Compound  Symmetry  Case  Method  Remark  Result
Ag2Ba2Se3  C2/m  -  r2SCAN+D3(BJ)-ATM  -  hole eff. mass (directional harmonic avg.) 0.522 m_0
SnGe7C2  I-4m2  -  LDA  without LO-TO splitting  highest optical phonon frequency at Γ 529 cm-1
MoTaTi6Ge4  C2/m  -  HSE06  -  mean atomic volume 16 Å³ per atom
YFrO2  P63/mmc  -  PBEsol  -  enthalpy of formation -2.6 eV/atom
antimony sulfide bromide  P3m1  on the lattice of InSBr  r2SCAN+D3(BJ)  -  mean NN distance 2.742 angstrom; average distance from the Sb site to its 3 nearest neighbors 2.632 angstrom
NiCu2Ir2  R-3m  -  r2SCAN+rVV10  -  DOS near E_F (about ±0.2 eV) 0.839 states/eV per atom; spin polarization near the Fermi level -19.81 %; maximum atom-resolved spin moment 0.555 Bohr magnetons
Zr2Se  P63/mmc  -  LAK  -  DOS near E_F (about ±0.2 eV) 0.515 states/eV per atom
PbGe13  I-4m2  -  rSCAN  doubtful: it includes the strain energy of another functional's geometry  enthalpy of formation 0.1 eV/atom